Cs2Li2CeS4 (C2/m)
functional: r²SCAN+rVV10
electron density of states mass: 27 m_e
effective density of conduction states at 300 K: 3.5e+21 per cm³
distance to the next conduction band: 0.01 eV
hole mass: 1.4 m_e
hole density of states mass: 1.4 m_e
effective density of valence states at 300 K: 4.3e+19 per cm³

Mg$_5$PdPt$_4$ (P4/mmm)
functional: DFT-r2SCAN
shear modulus: 62.7 GPa
Young's modulus: 162 GPa
Poisson ratio: 0.29
density: 10.8 g/cm³
hydrostatic bulk modulus: 130 GPa
universal anisotropy index: 0.85

RbLiBrCl (Cmcm)
functional: DFT-HSE06
calculated least direct gap: 5.98 eV
calculated band gap with spin-orbit coupling: 5.91 eV

LiBaNpSe$_3$ (Cmcm)
functional: r²SCAN+rVV10
volume: 27.4 Å³/atom

K$_4$MgH$_6$ (P4/mnc)
functional: r²SCAN shifted to the HSE06 gap
refractive index at long wavelengths: 1.62
electronic permittivity: 2.61
refractive index at 589 nm: 1.66
birefringence at long wavelengths: 0.010
birefringence at 589 nm: 0.011
Abbe number: 19

Ca$_2$MgNi$_3$As$_4$ (P$\bar{4}$m2)
functional: DFT-r2SCAN
mean Bader basin volume (Ca): 13.5 Å³
mean Bader basin volume (Mg): 5.8 Å³
mean Bader basin volume (Ni): 15.0 Å³
mean Bader basin volume (As): 24.0 Å³

La$_3$Ir$_2$In$_3$ (P$\bar{6}$2m)
functional: DFT-r2SCAN
wavelength (dip in reflectance): 440 nm
reflectance (dip in reflectance): 45 %

MgPd$_2$Zn$_{10}$ (Fmmm)
functional: DFT-r2SCAN
volume: 15.3 Å³/atom

TlNpVO$_6$ (C2)
functional: r²SCAN+U
electrons per atom (filled shells, Np 5f): 3.7
band centre from the valence band top (filled shells, Np 5f): -1.50 eV
electrons per atom (filled shells, V 3d): 2.9
band centre from the valence band top (filled shells, V 3d): -3.32 eV
electrons per atom (filled shells, O 2p): 4.6
band centre from the valence band top (filled shells, O 2p): -2.47 eV

CoPt9Sn2 (P4/mmm)
functional: DFT-r2SCAN
mean Bader basin volume (Co): 9.9 Å³
mean Bader basin volume (Pt): 16.9 Å³
mean Bader basin volume (Sn): 13.4 Å³

C$_{20}$H$_{10}$O$_2$ (C2/c)
functional: r²SCAN + spin-orbit coupling
valence spin splitting: 0.00 meV
valence spin splitting coefficient α: 0.00 eV Å
conduction spin splitting: 0.00 meV
conduction spin splitting coefficient α: 0.00 eV Å

LaCu$_2$GaSi (P4/nmm)
functional: DFT-r2SCAN
plasma frequency: 5.07 eV
rms Fermi velocity: 6.60 ×10⁵ m/s
resistivity times mean free path: 13.8 ×10⁻¹⁶ Ω m²
lowest plasma frequency: 4.45 eV
highest plasma frequency: 5.35 eV
resistivity times mean free path along best axis: 12.4 ×10⁻¹⁶ Ω m²

Y$_6$GaSb$_2$ (P$\bar{6}$2m)
functional: r²SCAN+rVV10
volume: 27.7 Å³/atom

LaMn$_2$C$_2$ (Fddd)
functional: DFT-r2SCAN
shear modulus: 44.0 GPa
Young's modulus: 117 GPa
Poisson ratio: 0.33
density: 6.94 g/cm³
hydrostatic bulk modulus: 116 GPa
universal anisotropy index: 3.9

calcium gadolinium oxoborate (Cm)
functional: DFT-r2SCAN
elastic constant (C44): 29.1 GPa
elastic constant (C55): 45.4 GPa
elastic constant (C66): 52.9 GPa
elastic constant (C15): 2.7 GPa
elastic constant (C25): 0.0 GPa
elastic constant (C35): 4.5 GPa

LaMn$_6$GaGe$_5$ (Amm2)
functional: DFT-r2SCAN
states at the Fermi level per eV per atom of its element (Ge 4p): 0.18

Ta$_4$Nb$_5$Ru (P4/mmm), 99Ru Mössbauer parameters
functional: DFT-r2SCAN
isomer shift against Ru metal (Ru): -0.03 mm/s
quadrupole coupling (Ru): -0.57 mm/s
field gradient Vzz (Ru): -7.34 ×10²¹ V/m²
field gradient's asymmetry (Ru): 0.00

Na2TmWO4(PO4) (Ibca)
functional: DFT-r2SCAN
formation energy: -2.78 eV/atom

PtZn8 (I4/mmm)
functional: DFT-r2SCAN
plasma frequency: 7.50 eV
rms Fermi velocity: 11.6 ×10⁵ m/s
resistivity times mean free path: 10.7 ×10⁻¹⁶ Ω m²
lowest plasma frequency: 7.13 eV
highest plasma frequency: 8.18 eV
resistivity times mean free path along best axis: 9.35 ×10⁻¹⁶ Ω m²

BiCrSbO$_6$ (P4$_2$nm)
functional: r²SCAN+U
largest spin moment within a sphere: 2.38 μB
best other order less best altermagnet: -59 meV per magnetic atom

Sc3Sn7 (Cmmm)
functional: DFT-r2SCAN
unscreened plasma energy of free electrons: 4.15 eV
least unscreened plasma energy over polarisations: 3.01 eV
lowest plasmon: 14.16 eV
plasmonic quality −ε1/ε2 at 633 nm: 0.34
sunlight absorbed by an opaque piece: 31 %
daylight through a 10 nm film: 16 %

K$_2$CaCeO$_4$ (P2/m)
functional: r²SCAN shifted to the HSE06 gap
refractive index at 589 nm (at 39° from c): 1.79
refractive index at 589 nm (along b): 1.89
refractive index at 589 nm (at 21° from a): 1.95

SrCaAl$_4$ (F$\bar{4}$3m)
functional: DFT-r2SCAN
shear modulus: 41.8 GPa
Young's modulus: 100 GPa
Poisson ratio: 0.20
density: 2.92 g/cm³
hydrostatic bulk modulus: 55.7 GPa
universal anisotropy index: 0.01

Sr$_2$Rh$_4$GeAs$_3$ (P$\bar{4}$m2)
functional: DFT-r2SCAN
electrons per atom (filled shells, Rh 4d): 8.4
band centre from the Fermi level (filled shells, Rh 4d): -2.81 eV
electrons per atom (filled shells, Ge 4s): 1.5
band centre from the Fermi level (filled shells, Ge 4s): -9.02 eV
electrons per atom (filled shells, Ge 4p): 2.8
band centre from the Fermi level (filled shells, Ge 4p): -3.43 eV